DFT results

Calculations on Te [P3121] (at 1 GPa) with DFT (r2SCAN) yield a ΔV/V0 of -5.769 %. With DFT (r2SCAN), we obtain for ScZn₃InO₆ [R3m, rhombohedral] (at 4 GPa) a ΔV/V0 of -2.433 %. With DFT (r2SCAN), we obtain for Al3NAs2 [I-4m2] (at 12 GPa) a ΔV/V0 of -9.628 %. Calculations on BiAlO₃ [P4mm, tetragonal] (at 5 GPa) with hybrid DFT (HSE06) yield a ΔV/V0 of -9.092 %. With DFT (r2SCAN), we obtain for BaPdGe₃ [I4mm, tetragonal] (at 0.5 GPa) a ΔV/V0 of -0.661 %. Calculations on ordered Hf₀.₇₅Zr₀.₂₅GeSb [I4mm, tetragonal] (at 1 GPa) with DFT (r2SCAN) yield a ΔV/V0 of -0.924 %. With DFT (r2SCAN), we obtain for Cs2PbF6 [P-3m1] (at 6 GPa) a ΔV/V0 of -14.28 %. With DFT (r2SCAN), we obtain for In5GaS8 [I-4] (at 6 GPa) a ΔV/V0 of -14.64 %. Calculations on ordered In₀.₅Ga₀.₅As₀.₇₅Sb₀.₂₅ [P3m1, trigonal] (at 2 GPa) with DFT (r2SCAN) yield a ΔV/V0 of -3.236 %. Calculations on CoNi₂Ga₃ [P4/mmm, tetragonal] (at 4 GPa) with DFT (r2SCAN) yield a ΔV/V0 of -2.058 %. With DFT (r2SCAN), we obtain for AgCd2AlTe4 [I-42m] (at 4.5 GPa) a ΔV/V0 of -8.149 %. With DFT (r2SCAN), we obtain for Mg₅ZnO₆ [P6̄m2, hexagonal] (at 4 GPa) a ΔV/V0 of -2.593 %.